MACE-MPA-0 (machine-learned potential) run on Ca2ScN3 [Immm] finished: E_f = -0.8 eV atom⁻¹